compound; space group; case; functional; result
Ba2PtNi; R3m, rhombohedral; (11-20)-oriented surface, thickness t = 8.6 Å; PBEsol; "mean distance to the nearest neighbour 2.747 Å; distance between the film's outermost nuclei 6.676 Å; shortest distance between two atoms 2.406 Å"
TiW2Mn; F-43m; (110) surface, 10.8 Å film; PBEsol; "mean distance to the nearest neighbour 2.586 Å; distance between the film's outermost nuclei 8.758 Å; shortest distance between two atoms 2.498 Å"
MgCdHgS3; Imm2, orthorhombic; (010)-oriented surface, thickness t = 4.1 Å; HSE06; "mean distance to the nearest neighbour 2.419 Å; distance between the film's outermost nuclei 2.664 Å; shortest distance between two atoms 2.376 Å"
Nb4N5; I4/m, tetragonal; (110)-oriented surface, thickness t = 4.8 Å; r2SCAN; "mean distance to the nearest neighbour 2.005 Å; distance between the film's outermost nuclei 4.253 Å; shortest distance between two atoms 1.962 Å"
Ca2BiSb; R3m, rhombohedral; (11-20)-oriented surface, thickness t = 7.3 Å; r2SCAN; "mean distance to the nearest neighbour 3.073 Å; distance between the film's outermost nuclei 5.227 Å; shortest distance between two atoms 2.996 Å"
Co3Ni2O8; C2/m, monoclinic; (100)-oriented surface, thickness t = 8.9 Å; r2SCAN; "mean distance to the nearest neighbour 1.828 Å; distance between the film's outermost nuclei 7.553 Å; shortest distance between two atoms 1.796 Å"
CePd2Si2; -; (100)-oriented film, approx. thickness 8 Å, Ca instead of the outermost Ce; PBEsol; "mean distance to the nearest neighbour 2.512 Å; height between the outermost atoms 6.290 Å; distance from a replaced site to the nearest atom of the rest of the film 3.112 Å"
CaMg2Cu4; -; (100)-oriented film, ~13 Å thick, indexed on the ordered crystal's axes, outermost Cu replaced by Li; PBEsol; "mean distance to the nearest neighbour 2.593 Å; height between the outermost atoms 13.14 Å; distance from a replaced site to the nearest atom of the rest of the film 2.751 Å"